Calculated properties

When Ca2CuRh3 in R-3m is calculated with DFT-PBEsol, the average DOS within approximately ±0.2 eV of the Fermi level is 0.996 states/eV per atom.
We ran SevenNet-0 (machine-learned potential) on Zn5MnPt6 in Immm (remark: not the ground state) and found that its mean atomic volume is 14.7 Å3/atom.
When Sr2IrRhZn4 in Amm2 (keeping the Ca2IrRhZn4 lattice) is calculated with r²SCAN+D3(BJ)-ATM+SOC, the average DOS within approximately ±0.2 eV of the Fermi level is 0.475 states/eV per atom.
When ScNb2O6 in P21/c is calculated with MACE-MPA-0 (machine-learned potential), the mean atomic volume is 12.4 Å3/atom.
We ran AM05 on Sc4AsTeSeS in Imma (ordered Imma structure with 100% unlike-atom pairs) and found that its average DOS within approximately ±0.4 eV of the Fermi level is 0.462 states/eV per atom.
We ran HISS on LaNiO6Br in P312 (remark: not the ground state) and found that its softest optical mode frequency at q = 0 (negative if unstable) is 125.2 cm⁻¹.
We ran DFT (r2SCAN) on Ag4CuCl5 in R3m (biaxially strained by +1.6% in the (0001) plane) and found that its mean atomic volume is 24.8 Å3/atom.
When ZnCu3S4 in P-43m is calculated with LDA (VWN), the average DOS within approximately ±0.2 eV of the Fermi level is 0.665 states/eV per atom.